Calculated properties

Cmc21 Gd3GaO6(110) on F-43m CdSe(110) by r²SCAN+rVV10 with HSE06 band edges (remark: 4f levels left out) → valence-band offset (Gd3GaO6 minus CdSe) -1.15 eV, conduction-band offset (Gd3GaO6 minus CdSe) 2.79 eV
RbMnF3(110)/CaZrO3(001) heterointerface by r²SCAN+rVV10 with HSE06 band edges → valence-band offset (RbMnF3 minus CaZrO3) 0.43 eV, conduction-band offset (RbMnF3 minus CaZrO3) 0.29 eV
Li2S(110)/GdScO3(001) heterointerface by r²SCAN+rVV10 with HSE06 band edges (remark: 4f levels left out) → valence-band offset (Li2S minus GdScO3) 1.21 eV, conduction-band offset (Li2S minus GdScO3) -0.74 eV
Pnma YCuS2(100) on Pa-3 MgSe2(100) by r²SCAN+rVV10 with HSE06 band edges → valence-band offset (YCuS2 minus MgSe2) -0.20 eV, conduction-band offset (YCuS2 minus MgSe2) -0.21 eV